At the r2SCAN level, RbCa2Cl5 (space group Immm) (+3.6% shear strain between [010] and [100]) shows an energy relative to the unstrained structure of 0.882 meV atom⁻¹ and a shearing stress of 0.289 GPa.
At the vdW-DF-cx level, Mg2NiN2 (space group C2/m) (+3% biaxial strain in the (001) plane) (remark: doubtful: it relaxed to a cell whose proportions differ from the given one's by over 8%) shows an energy relative to the unstrained structure of 15.62 meV atom⁻¹ and a mean in-plane stress (negative in compression) of 6.720 GPa.
According to BEEF-vdW, rocksaline MgMoN2 (+2% uniaxial strain along [0001], other dimensions held) has an energy relative to the unstrained structure of 5.900 meV atom⁻¹ and an applied uniaxial stress (σ > 0 for tension) of 9.725 GPa.
According to SevenNet-l3i5 (machine-learned potential), PtAu5 (space group Cmmm) (-3.6% biaxial strain in the (100) plane) has an energy relative to the unstrained structure of 15.49 meV atom⁻¹ and a mean in-plane stress (negative in compression) of -4.493 GPa.
According to WC, CdZn5S4Se2 (space group P3m1) (+1.12% shear strain between [11-20] and [1-100]) has an energy relative to the unstrained structure of 0.208 meV atom⁻¹ and a shearing stress of 0.272 GPa.
According to PET-OMAD-S+D3(BJ) (machine-learned potential), ordered CdS0.6Te0.4 (space group I-4m2) (-1.5% uniaxial strain along [001]) has an energy relative to the unstrained structure of 0.344 meV atom⁻¹ and an applied uniaxial stress (σ > 0 for tension) of -0.244 GPa.
At the r2SCAN level, Na2PbCdCl6 (space group R3) (+1.5% uniaxial strain along [1-100], other dimensions held) shows an energy relative to the unstrained structure of 0.746 meV atom⁻¹ and an applied uniaxial stress (σ > 0 for tension) of 0.596 GPa.
At the PBEsol level, BN (space group F-43m) (-1.5% uniaxial strain along [111]) shows an energy relative to the unstrained structure of 4.306 meV atom⁻¹ and an applied uniaxial stress (σ > 0 for tension) of -15.38 GPa.